formula	symmetry	system	theory	remark	result
Ti2CN	I41/amd	W migration by the vacancy mechanism, an ordered alloy, on Ti's site, paired with a vacancy of Ti	RPBE on r2SCAN geometries	not checked against measurements; activation energies built on it missed their lab check	migration barrier (along [100]) 4.58 eV; upper bound on the migration barrier (in all three dimensions) 5.12 eV; top of the highest hop in which the guest moves (above the lowest guest-vacancy pair) 4.58 eV
gas-phase reaction SiH2(NEt2)2 + HF → SiHF(NEt2)2 + H2	-	-	ωB97M(2)//PBE0-D3(BJ)	-	reaction enthalpy at 298 K -148.7 kJ/mol
elementary step CH$_3$C* + * → CH$_2$C* + H* on W(110)	-	-	optB88-vdW//rev-vdW-DF2	not checked against measurements	reaction energy (each species adsorbed separately) 0.02 eV
ferroelectric orthorhombic hafnia	-	Y at the Hf position (Y$_{\mathrm{Hf}}$), net magnetization 1 μB (q = 0), 0 μB (q = -1)	HISS	the same atoms are lower as another defect; the carrier changes its orbital on the way; such barriers missed their lab check, and real ones can be far lower	Marcus capture barrier (hole capture at charge -1) 0.02 eV
amorphous InGaZnO$_4$ quenched at 3 K/ps	-	O atom (bonded to 2 In and 1 Ga; 3.36 Å from the defect) (the lower in coupling of 2 such) at interstitial H (charge +1; as a hydroxyl; nearest metals Zn at 2.4 Å, Zn at 2.4 Å, In at 2.5 Å, Ga at 2.6 Å and Ga at 2.9 Å)	DFT-r2SCAN	such values missed their lab check; a learned potential made the glass; includes a lasting rearrangement of the glass	quadrupole coupling C_Q of ¹⁷O 4.14 MHz; field-gradient asymmetry η 0.52
Mo(CO)2(NO) adsorbate on Mo(110)	-	-	rev-vdW-DF2	some starts fell apart, so it may be short-lived	net Bader charge on the adsorbate -2.69 e; work function change on adsorption (one adsorbate per 1.12 nm²) 0.03 eV; highest harmonic wavenumber of the adsorbate 1276 cm-1
gaseous AsH2(OSiMe3)	-	name: (trimethylsiloxy)arsine	PBE0-D3(BJ)//ωB97X-D3(BJ)	not checked against measurements	vertical ionization energy 9.44 eV; adiabatic ionization energy 8.65 eV; adiabatic electron affinity 0.05 eV; anion vertical detachment energy 1.94 eV
hydroxylated α-cristobalite SiO$_2$(101) (4.9 OH/nm², single silanols)	-	etch step (*O)3SiH + HF(g) + H2O(g) → (*O)2SiHF + *OH + H2O(g) (HF breaking the Si-O back bond, with H2O as the proton's relay), simulation box with 1.63 nm² in-plane area	HSE06-D3(BJ)//r2SCAN+rVV10 with a CCSD(T) cluster correction	not checked against measurements	co-adsorption energy of both molecules before reaction (negative if bound) -1.20 eV; reaction energy (from the separated reactants to the separated products) 0.09 eV; reaction energy (from the separated reactants to the adsorbed products, before desorption) -0.37 eV
the gas-phase dissociation 1-C6H12 → CH3CH2CHCH2CHCH2 + H	-	parent molecule: 1-hexene	CCSD(T)//ωB97X-D3(BJ)	not checked against measurements	bond dissociation energy at 0 K 4.22 eV
TiN(100) (clean surface)	-	bis(tert-butylimido)bis(dimethylamido)molybdenum adsorbed on a full inhibitor layer of butylphosphonic acid (bound by BuPO3H2 → PC4H10O3* + ½ H2; 5.6 per nm²), 1.78 nm² of surface per supercell	r2SCAN+rVV10	not checked against measurements; its electronic state is in doubt	molecular adsorption energy (negative if bound) -0.60 eV
amorphous In-Ga-Zn oxide (In:Ga:Zn = 2:1:1)	-	Zn atom (bonded to 5 O; 3.55 Å from the defect) at interstitial H (charge -1; as H on metal; nearest metals In at 1.8 Å, Zn at 1.9 Å, Zn at 1.9 Å, Zn at 2.3 Å and Ga at 3.2 Å)	HSE06 on r2SCAN geometries	such values missed their lab check; a learned potential made the glass; usually not the lowest form at this charge	quadrupole coupling C_Q of ⁶⁷Zn -25.3 MHz
4H-SiC	P63mc	As on Si's site next to interstitial N, 4H polytype, charge +1, spin 1/2, on the quasi-cubic site of Si, about C1 symmetry, nucleus: Si with 4 C at 1.80 to 1.88 Å, 1.8 Å from the atom with the most spin	DFT-HSE06	-	net spin on the atom (in its Voronoi cell) 0.006 electrons; net s spin on the atom (in its PAW sphere) -0.004 electrons; net p spin on the atom (in its PAW sphere) -0.011 electrons; net d spin on the atom (in its PAW sphere) 0.012 electrons
single rhodium adatom on suspended monolayer NbS$_2$ (1H polytype) without defects	-	adatom at its binding site	rev-vdW-DF2	the same calculation in r2SCAN+rVV10 missed its lab check	distance from the sheet's mid-plane 2.12 Å
Fe (iron)	Im-3m	decohesion at a (110) layer of nickel atoms substituting for iron, Ni coverage 4.55 atoms nm⁻² or 1 per 4 primitive 1×1 cells, no net cell charge, cleavage through a 1.97 Å interlayer gap, Ni on the relaxed free surface after separation	DFT-PBEsol	-	work function (of the face with Ni) 4.92 eV
polar orthorhombic Hf$_{0.5}$Zr$_{0.5}$O$_2$ (space group 29) with a cation-site Ce fraction of 6.25%	-	epitaxial constraint: polar phase (111), biaxial strain +1%, orientation of lowest energy for this phase, 1 SQS, Hf$_{15}$Zr$_{15}$Ce$_2$O$_{64}$	r2SCAN+rVV10	not checked against measurements	shortest edge of the pseudocubic cell 5.092 Å; middle edge of the pseudocubic cell 5.110 Å; longest edge of the pseudocubic cell 5.290 Å
bare Si(100) p(2×2) surface with tilted dimers	-	Si atom (in SiH3; bonded to 3 H, and to Si of the surface) of reacted SiH3Cl (split into SiH3 (on Si) and Cl (on Si)), adsorbate coverage of 0.85 per nm²	PBEsol ΔSCF on r2SCAN+rVV10 geometries	its lab check passed, but had no case like this; other products may be lower	core-level Si 2p3/2 binding energy (from the vacuum level of the adsorbate-free surface, calibrated to one measured line) 105.11 eV; core-level Si 2p3/2 binding-energy shift (relative to the substrate's own line) 0.77 eV